First-principles data

rev-vdW-DF2 run on reaction SiCl* → Cl* + Si* on Ru/Si-terminated CsCl-type RuSi(110) precovered with 14.4 Si per nm², simulation cell of 0.97 nm² in the surface plane (remark: the barrier may be too high, as the path starts above the reactants' lowest state; the saddle has no imaginary mode on a rigid slab; the surface itself rearranges) finished: r(Si···Cl) of the scissile bond in the transition structure = 2.47 Å, net adsorbate charge at the transition state from Bader analysis = -0.24 e, zero-point energy contribution to the forward activation barrier = -0.04 eV
rev-vdW-DF2 run on decomposition of surface-bound SiHCl3 to surface-bound SiHCl2 and Cl on Si-terminated PtSi(011) (b < a < c) bearing an F precoverage of 5.1 per nm², simulation cell of 1.58 nm² in the surface plane finished: r(Si···Cl) of the scissile bond in the transition structure = 2.33 Å, modulus of the imaginary harmonic frequency of the transition structure on a rigid slab = 134 1/cm, net adsorbate charge at the transition state from Bader analysis = -0.09 e, zero-point energy contribution to the forward activation barrier = -0.02 eV
rev-vdW-DF2 run on SiH3Cl* → SiH3* + Cl* on the Si-terminated TaSi2(10-12) surface with 7.9 CH3/nm² preadsorbed, simulation cell of 1.53 nm² in the surface plane (remark: the layer has a lower arrangement that the search missed; the barrier may be far too high, as the path may not begin at the reactant's lowest pose; the saddle has no imaginary mode on a rigid slab; the surface itself rearranges; further bonds break past the saddle) finished: r(Si···Cl) of the scissile bond in the transition structure = 2.79 Å, net adsorbate charge at the transition state from Bader analysis = -1.10 e, zero-point energy contribution to the forward activation barrier = -0.04 eV
rev-vdW-DF2 run on SiH2Cl2(ads) → SiH2Cl(ads) + Cl(ads) on Si-terminated CoSi2(111) at a Cp precoverage of 4.0 nm⁻², simulation cell of 1.49 nm² in the surface plane (remark: the layer has a lower arrangement that the search missed; the barrier may be too low, as DFT didn't follow the whole path) finished: r(Si···Cl) of the scissile bond in the transition structure = 3.01 Å, modulus of the imaginary harmonic frequency of the transition structure on a rigid slab = 55 1/cm, net adsorbate charge at the transition state from Bader analysis = -0.71 e, zero-point energy contribution to the forward activation barrier = -0.08 eV